DFT results

When Cu3NbS4(110) [P-43m] contacted by IrO2(100) [P4_2/mnm] is calculated with r2SCAN+rVV10 with HSE06 band edges (remark: this method failed a lab check: a barrier's change between two metals on one substrate), the n-type SBH is 1.39 eV and the p-type SBH is 1.19 eV. When Na2HgO2(001) [I4/mmm] contacted by NiSb2(010) [Pnnm] is calculated with r2SCAN+rVV10 with HSE06 band edges (remark: this method failed a lab check: a barrier's change between two metals on one substrate), the n-type SBH is 1.99 eV and the p-type SBH is 0.798 eV. When BAs(110) [F-43m] contacted by MoO2(10-1) [P2_1/c] is calculated with r2SCAN+rVV10 with HSE06 band edges (remark: this method failed a lab check: a barrier's change between two metals on one substrate), the n-type SBH is 1.62 eV and the p-type SBH is 0.130 eV. When P4/mbm Hf3Si2(110) on P42/nmc ZrO2(101), fit 3 is calculated with r2SCAN+rVV10 with HSE06 band edges (remark: this method failed a lab check: a barrier's change between two metals on one substrate), the n-type SBH is 0.953 eV and the p-type SBH is 4.74 eV. We ran r2SCAN+rVV10 with HSE06 band edges on Ni(111) on Si-ended La2SiO5(010) (X1 oxyorthosilicate structure) and found that its n-type SBH is 2.40 eV. When RbNdS2(10-14) [R-3m] contacted by Ti3AlN(110) [Pm-3m] is calculated with r2SCAN+rVV10 with HSE06 band edges (remark: this method failed a lab check: a barrier's change between two metals on one substrate; 4f levels left out), the n-type SBH is 0.617 eV and the p-type SBH is 2.46 eV. We ran r2SCAN+rVV10 with HSE06 band edges on the Ag(001)–Nb2O5(111) (B-type pentoxide structure) interface and found that its n-type SBH is 0.510 eV. We ran r2SCAN+rVV10 with HSE06 band edges on OsAl2(001) [I4/mmm] contacted by Pt(100) [Fm-3m] (remark: this method failed a lab check: a barrier's change between two metals on one substrate) and found that its n-type SBH is 0.877 eV and its p-type SBH is 0.157 eV.